Simulation summary

Calculations on the recoil ejection of C from the surface of (0001) facet of a graphite crystal (outward kick perpendicular to the surface on the top-layer C that is the highest atom, 3 C-C surface bonds, 1.30 nm² supercell at 0 K) with r2SCAN molecular dynamics (remark: not checked against measurements) yield a residual outward Ek of escaped C (est., E_recoil = 21.86 eV) of 1.42 eV and a residual outward Ek of escaped C (est., E_recoil = 22.9 eV) of 3.31 eV.